First-principles data

* A-type lanthana, vacancy–hafnium complex (VLa–HfLa), charge -3, spin 1/2, about C1 symmetry, nucleus: La with 7 O at 2.32 to 2.76 Å, 3.86 Å from the atom with the most spin: DD-PBE0 on HSE06 geometries (remark: not fully relaxed; probably depends on the cell's size; the isotropic part lacks core polarization) isotropic ¹³⁹La hyperfine coupling a 21.4 MHz, axial ¹³⁹La hyperfine coupling b (A∥ = a + 2b) -0.39 MHz
* ordered Hf0.5Zr0.5O2 (Pc), hydrogen–lanthanum complex (H_i–La_Zr), polar orthorhombic phase, Hf and Zr in alternate (001) planes, charge +1, spin 1/2, about C1 symmetry, nucleus: La with 8 O at 2.30 to 2.91 Å and 1 H at 2.92 Å, part of the defect, 2.31 Å from the atom with the most spin: HSE06 hybrid DFT (remark: a lower, rearranged state exists; the isotropic part lacks core polarization) isotropic ¹³⁹La hyperfine coupling a 128 MHz, axial ¹³⁹La hyperfine coupling b (A∥ = a + 2b) 49.1 MHz